DFT results

Within HSE06 (partly with r2SCAN force constants) + T-matrix, chlorine substituting for carbon (Cl_{C}) in zinc blende silicon carbide (charge state +1) (remark: not checked against measurements; the defect's scattering is probably a little low; a weak resonance can come from the cell's size; from a small supercell, whose images affect the defect strongly) is found to have a resonant frequency of phonon–defect scattering of 5.8 THz.